DFT-LDA run on BeCuAgGeTe₄ (space group I-4, No. 82) (remark: doubtful: it includes the strain energy of another functional's geometry) finished: E_form = -0.06 eV atom⁻¹